DFT results

Within transition-state theory on r2SCAN+rVV10, the reaction Ru(chd)(CO)2* + H2 → Ru(chd)(CO)2(H2) (which leaves the surface) on TiN(111), with a full layer of O in the places of the next N, and H on one O in three, carrying the product of Ru(chd)(CO)3 → Ru(chd)(CO)2* + CO (surface cell area 0.93 nm², p = 10 Pa) (remark: not checked against measurements) is found to have an Arrhenius activation energy at 250 °C, relative to the adsorbed state of 0.56 eV, a log10 A (s⁻¹), reaction from the adsorbed state, 250 °C of 11.8, a log10 of the first-order rate constant for reaction of the adsorbed species, in s⁻¹, at 250 °C of 6.3, a log10 of the reverse rate constant in s⁻¹ at 250 °C of 8.0, a −kB d ln k_des/d(1/T) of the gaseous product at 250 °C of 0.68 eV and a log₁₀ of the Arrhenius prefactor for desorption of the gaseous reaction product, in s⁻¹, at 250 °C of 17.6.